BaSrNiWO₆ (#216) by PBEsol+U → largest spin moment on one atom 1.715 μB
NbRu₃O₈ (#65) by GFN1-xTB (tight binding) → volume 10.7 Å³/atom
CdAs (Fm-3m) by r2SCAN → volume 22.0 Å³/atom
Mo₄InSe₈ (#216), uniaxial strain ∥ [110]: +1.5% by PBEsol (remark: doubtful: the cells may differ in a second way, such as a distortion that only some of them made, so their differences needn't come from the stated change) → magnetic moment 0.07 μB/atom